Computed values

bare monoclinic ZrO2(001), surface Zr atom (bonded to 4 O, and to O of the adsorbate; 0.8 Å below the adsorbate-free surface's top heavy atom) beside reacted EtOH (split into C2H5O (on Zr) and H (on O)), coverage 0.93 per nm²; r²SCAN ΔSCF on r²SCAN+rVV10 geometries (remark: its lab check passed, but had no case like this; the surface is metastable, as it has a lower form; its calibration, in a metal, may not carry over; other products may be lower; less sure for a transition metal in a compound); Zr 3d5/2 core-level binding energy (CLBE, from the surface's pre-adsorption vacuum level, aligned to one measured peak): 186.89 eV